formula; symmetry; case; functional; remark; highest phonon wavenumber at q = 0 (without LO–TO splitting) [cm⁻¹]
ordered Cd₀.₅Hg₀.₂₅Zn₀.₂₅Se₀.₇₅S₀.₂₅; Pmm2; +2.4% biaxial strain parallel to (001); DFT-r2SCAN; without LO-TO splitting; 265
Au₃Zn₂Al; Cmmm; under an applied pressure of 5 GPa; DFT-PBEsol; without LO-TO splitting; 274
IrGe2; Fm-3m; -; PET-OMat-S (machine-learned potential); without LO-TO splitting; 173
HfRhP; F4̄3m; -; DFT (LDA); without LO-TO splitting; 264
K2SCl6; C2/m; -; PET-MAD-S 1.6 (machine-learned potential); without LO-TO splitting; 369
BaPb₃Se₄; Cmmm; -; PET-MAD-S 1.6 (machine-learned potential); without LO-TO splitting; 154
MgNb₂Ru₃; P4/mmm; -; PET-OMat-S (machine-learned potential); without LO-TO splitting; 335
NbRhNi₂; P4/mmm; -; DFT-r2SCAN; without LO-TO splitting; 246